Calculated properties

PBEsol predicts that manganese copper antimonide (Mn2Cu9Sb) in No. 123 (at 4.5 GPa) has an atomic volume of 12 A^3/atom.
SevenNet-0 (machine-learned potential) predicts that lead magnesium zinc sulfide (Pb2MgZnS4) in No. 25 has an atomic volume of 22 A^3/atom.
BEEF-vdW gives Tl3NbO4 in I-42m an atomic volume of 24 A^3/atom.
OFR2 predicts that barium tantalum oxide (BaTa7O9) in No. 123 has an atomic volume of 13 A^3/atom.
PBEsol gives MgScTi4Co6 intermetallic in No. 139 (at 10 GPa) an atomic volume of 12 A^3/atom.
r2SCAN gives barium tungsten aluminum oxide (Ba2WAlO6) in No. 225 an atomic volume of 12 A^3/atom.
HISS gives tantalum titanium oxide (Ta3TiO8) in No. 121 an atomic volume of 10 A^3/atom.
r2SCAN predicts that Ba2Cu4Sn3Bi in P-4m2 has an atomic volume of 24 A^3/atom.
LDA gives VW2 intermetallic in No. 139 an atomic volume of 14 A^3/atom.
SG4 predicts that TaWIrCo5 intermetallic in No. 38 has an atomic volume of 12 A^3/atom.
HSE06 gives manganese monogermanide (MnGe) in No. 191 (without spin polarization) an atomic volume of 14 A^3/atom.
HSE06 gives AgIrCu2Al2 intermetallic in No. 42 an atomic volume of 15 A^3/atom.